Computed values

- a-InZnO (In:Zn = 1:5), Zn atom (bonded to 3 O and 1 H; to 4 O without the defect; 2.09 Å from the defect) at an O vacancy holding one H (charge +1; as H on metal; the missing O was bonded to 4 Zn; nearest metals Zn at 1.9 Å, Zn at 2.0 Å, Zn at 2.1 Å, Zn at 2.1 Å and Zn at 3.5 Å): DFT (r2SCAN) (remark: such values missed their lab check; a learned potential made the glass; the sign means little, as η is near 1) ⁶⁷Zn quadrupolar coupling constant C_Q -43.3 MHz, EFG asymmetry parameter η 0.94
- amorphous In-Ga-Zn oxide (In:Ga:Zn = 2:3:1), Zn atom (bonded to 5 O at 1.99 to 2.23 Å), defect-free, quenched sample 7: r2SCAN with semicore states (remark: such values missed their lab check; a learned potential made the glass) ⁶⁷Zn quadrupolar coupling constant C_Q 11.5 MHz
- a-GaZnO (Ga:Zn = 1:1), Zn atom (neighbours O at 1.97, 2.00 and 2.06 Å; H at 1.58 Å; nearest metal Zn at 2.78 Å; 1.58 Å from the defect) at an O vacancy holding one H (charge +1; as H on metal; the missing O was bonded to 1 Ga and 2 Zn; nearest metals Zn at 1.6 Å, Zn at 1.9 Å, Ga at 2.8 Å, Ga at 3.2 Å and Ga at 3.4 Å): DFT (r2SCAN) (remark: such values missed their lab check; a learned potential made the glass; includes a lasting rearrangement of the glass) ⁶⁷Zn quadrupolar coupling constant C_Q -22.1 MHz, EFG asymmetry parameter η 0.74
- a-In–Ga–Zn–O with cation ratio In:Ga:Zn = 5:1:6, Zn atom (bonded to 4 O; 2.91 Å from the defect) at interstitial H (charge +1; as a hydroxyl; nearest metals In at 2.6 Å, In at 2.7 Å, In at 2.7 Å, Zn at 2.9 Å and Ga at 2.9 Å): DFT (r2SCAN) (remark: such values missed their lab check; a learned potential made the glass; includes a lasting rearrangement of the glass) ⁶⁷Zn quadrupolar coupling constant C_Q 16.1 MHz, EFG asymmetry parameter η 0.52
- a-InZnO (In:Zn = 1:1), Zn atom (bonded to 3 O and 1 H; to 4 O without the defect; 1.71 Å from the defect) at an O vacancy holding one H (charge +1; as H on metal; the missing O was bonded to 1 In and 2 Zn; nearest metals Zn at 1.8 Å, Zn at 1.9 Å, In at 2.4 Å, In at 3.4 Å and Zn at 3.5 Å): LAK on r2SCAN geometries (remark: such values missed their lab check; a learned potential made the glass) ⁶⁷Zn quadrupolar coupling constant C_Q -16.7 MHz
- amorphous In-Ga-Zn oxide (In:Ga:Zn = 3:1:1), Zn atom (neighbours O at 1.96, 2.01 and 2.03 Å; H at 1.68 Å; nearest metal In at 3.09 Å; 1.68 Å from the defect) at an O vacancy holding one H (charge -1; as H on metal; the missing O was bonded to 2 In and 2 Zn; nearest metals Zn at 1.9 Å, In at 2.2 Å, In at 2.3 Å, Zn at 2.3 Å and Zn at 3.0 Å): DFT (r2SCAN) (remark: such values missed their lab check; a learned potential made the glass; it may ionize in a larger cell; metals trap two of the electrons, and in HSE06 such forms are almost never as stable as charge +1; the sign means little, as η is near 1) ⁶⁷Zn quadrupolar coupling constant C_Q -17.6 MHz, EFG asymmetry parameter η 0.95
- a-GaZnO (Ga:Zn = 2:1), Zn atom (neighbours O at 1.92, 1.98 and 2.08 Å; H at 1.75 Å; nearest metal Zn at 2.95 Å; 1.75 Å from the defect) at an O vacancy with one H 3.0 Å away (charge -1; as H on metal; the missing O was bonded to 2 Ga and 2 Zn; the metals nearest to the vacant site are Ga at 1.1 Å, Ga at 1.7 Å, Zn at 2.5 Å, Ga at 3.2 Å and Zn at 3.4 Å): HSE06 on r2SCAN geometries (remark: such values missed their lab check; a learned potential made the glass; metals trap two of the electrons; includes a lasting rearrangement of the glass) ⁶⁷Zn quadrupolar coupling constant C_Q -21.7 MHz, EFG asymmetry parameter η 0.78
- amorphous Ga-Zn oxide (Ga:Zn = 1:2), Zn atom (bonded to 4 O at 1.96 to 2.08 Å), defect-free, quenched sample 4: r2SCAN with semicore states (remark: such values missed their lab check; a learned potential made the glass; the sign means little, as η is near 1) ⁶⁷Zn quadrupolar coupling constant C_Q -22.7 MHz
- a-In–Ga–Zn–O with cation ratio In:Ga:Zn = 2:1:3, Zn atom (bonded to 3 O at 1.88 to 1.99 Å), pristine structure from quench run 3: r2SCAN with semicore states (remark: such values missed their lab check; a learned potential made the glass) ⁶⁷Zn quadrupolar coupling constant C_Q 51.8 MHz
- amorphous In-Zn oxide (In:Zn = 2:1), Zn atom (bonded to 4 O; 3.57 Å from the defect) at an O vacancy (charge 0; the missing O was bonded to 3 In; nearest metals In at 1.6 Å, In at 2.0 Å, In at 2.1 Å, Zn at 3.6 Å and Zn at 3.6 Å): HSE06 on r2SCAN geometries (remark: such values missed their lab check; a learned potential made the glass; the sign means little, as η is near 1) ⁶⁷Zn quadrupolar coupling constant C_Q -20.6 MHz
- amorphous In-Zn oxide (In:Zn = 1:2), Zn atom (bonded to 4 O; 3.90 Å from the defect) at an O vacancy with two H 4.3 Å away (charge 0; as two H on metals; the missing O was bonded to 4 In; the metals nearest to the vacant site are In at 2.2 Å, In at 2.7 Å, In at 2.7 Å, In at 2.9 Å and Zn at 3.0 Å): LAK on r2SCAN geometries (remark: such values missed their lab check; a learned potential made the glass; includes a lasting rearrangement of the glass) ⁶⁷Zn quadrupolar coupling constant C_Q 12.2 MHz
- a-In–Ga–Zn–O with cation ratio In:Ga:Zn = 1:1:2, Zn atom (bonded to 4 O; 3.31 Å from the defect) at an O vacancy with one H 2.1 Å away (charge -1; as H on metal; the missing O was bonded to 1 Ga and 3 Zn; the metals nearest to the vacant site are Ga at 1.5 Å, Zn at 1.7 Å, Zn at 1.8 Å, Zn at 2.0 Å and Zn at 3.3 Å): LAK on r2SCAN geometries (remark: such values missed their lab check; a learned potential made the glass; it may ionize in a larger cell; metals trap two of the electrons, and in HSE06 such forms are almost never as stable as charge +1) ⁶⁷Zn quadrupolar coupling constant C_Q -20.7 MHz